DFT results

Al5N2P2As (Imm2) was studied in DFT (r2SCAN) (remark: doubtful), where its directionally averaged hole effective mass (harmonic mean) equals 0.494 mₑ. Within BEEF-vdW, SrGeCl6 (Fm-3m, No. 225) (remark: doubtful) is found to have a directionally averaged hole effective mass (harmonic mean) of 2.499 mₑ.